We ran r2SCAN+SOC on HfTiN$_2$ (R-3m) and found that its volume is 10.6 Å³/atom.